First-principles data

HSE06 gives RbBrI6 in R-3m a CBM effective mass of 0.24 m_e.

r2SCAN predicts that lead zirconate in R-3c, rhombohedral (+3% shear deformation between [1-100] and [0001]) has a CBM effective mass of 0.36 m_e.

r2SCAN gives CsMg3ZnBiAs2 in Pmm2 (remark: doubtful) a CBM effective mass of 0.35 m_e.

PBEsol predicts that Zn3AsCl2Br in Pm has a CBM effective mass of 0.19 m_e.

HSE06 gives Cd4S3Se in Pm, monoclinic (+4.5% shear deformation between [100] and [001]) a CBM effective mass of 0.15 m_e.

PBEsol gives pyrochlore bismuth stannate in Fd-3m, cubic (+1% isotropic strain within the (110) plane) a CBM effective mass of 0.38 m_e.

vdW-DF3-opt1 predicts that lithium tetraselenophosphate in I-42m, tetragonal has a CBM effective mass of 1.05 m_e.

r2SCAN predicts that orthorhombic lanthanum tantalate (+3% strain applied along the [100] axis) has a CBM effective mass of 1.08 m_e.

vdW-DF3-opt2 predicts that Li5PTe in P4/mmm, tetragonal has a CBM effective mass of 0.43 m_e.

HSE06 gives the barium strontium tin oxide Ba2SrSn2O7 in I4/mmm, tetragonal (pressurized to 15 GPa) a CBM effective mass of 0.38 m_e.

PBEsol gives Cd2ZnSSe2 in Cmc21, orthorhombic (+1.2% strain applied along the [100] axis) a CBM effective mass of 0.09 m_e.

GAM predicts that nitrous oxide in Pnma, orthorhombic (pressurized to 8 GPa) (remark: doubtful) has a CBM effective mass of 1.90 m_e.

r2SCAN gives RbLi2BrCl2 in Immm, orthorhombic (ε = +1.6% along [010], all other strain components zero) a CBM effective mass of 0.41 m_e.

MGGAC predicts that lutetium sulfide in R-3m, rhombohedral has a CBM effective mass of 0.61 m_e.

r²SCAN+D3(BJ) predicts that Ga4TeSe3 in Cm, monoclinic (+2.4% strain applied along the [010] axis) (remark: doubtful) has a CBM effective mass of 0.16 m_e.

PBEsol predicts that the potassium lithium hafnium sulfide K2Li2HfS4 in C2/m, monoclinic (+3.38% shear deformation between [010] and [001]) (remark: doubtful) has a CBM effective mass of 0.48 m_e.

LDA predicts that CaNbNO2 in I4/mcm has a CBM effective mass of 0.30 m_e.

PBEsol gives AgAuSnO2 in C2/c a CBM effective mass of 0.41 m_e.

r2SCAN predicts that the lithium niobium oxide LiNb13O33 in C2/m, monoclinic (+0.75% shear deformation between [100] and [010]) (remark: doubtful: the cells may differ in a second way, such as a distortion that only some of them made, so their differences needn't come from the stated change) has a CBM effective mass of 0.88 m_e.

r2SCAN gives the barium strontium antimonide Ba2SrSb2 in P-3m1, trigonal a CBM effective mass of 0.40 m_e.

vdW-DF2 gives silver indium selenide in P42/m, tetragonal a CBM effective mass of 0.39 m_e.

r²SCAN+rVV10 predicts that TiSnS2Se2 in P-3m1, trigonal (remark: doubtful: the gap is so narrow that the bands may be inverted) has a CBM effective mass of 0.82 m_e.

r2SCAN gives TlVF8 in Amm2 (+1% uniaxial strain along [001]) a CBM effective mass of 0.55 m_e.

WC gives Tl2CdGeS4 in I-42m, tetragonal a CBM effective mass of 0.41 m_e.